DFT results

Compound & System & Method & Remark & Result \\
\hline
a free-standing (001) film of 6 cation layers cut from antipolar orthorhombic (Pbca) ZrO2 & indexed on a 10.1 × 5.3 × 5.1 Å cell, at +3% biaxial strain, bare & r²SCAN+rVV10 & not checked against measurements & surface energy (mean of both faces, relative to the equally strained crystal) 1.9 J/m2; energy relative to the bulk monoclinic (P21/c) phase without strain 659.3 meV per cation; energy of the equally strained crystal that it was cut from relative to the bulk monoclinic (P21/c) phase without strain 107.5 meV per cation; magnitude of the difference between its faces' vacuum levels 0.00 eV \\
PSG with a cation fraction P/(P + Si) of 1/9 (model Si$_{32}$P$_4$O$_{74}$) & reaction Si-O + HCl → Si-Cl + H-O of one molecule with one Si-O bond, minimum encountered when sampling such bonds & r²SCAN+rVV10 & barely checked against measurements; the glass is a bond-switching model; probably about 0.2 eV too low, to judge by coupled cluster on molecules & transition-state energy (relative to the free gas and the empty glass) 0.58 eV \\